First-principles data

When As2HgP2Zn in C2 (C2 order with 50% unlike pairs) is calculated with r²SCAN (remark: doubtful: it includes the strain energy of another functional's geometry), the E − E(C2 order, 67% unlike pairs) is 4.754 meV atom⁻¹. When RbLiH2Br2Cl2 in C2 (C2 order with 22% unlike pairs) is calculated with vdW-DF-C09 (remark: doubtful: it includes the strain energy of another functional's geometry), the E − E(C2 order, 67% unlike pairs) is -10.04 meV atom⁻¹.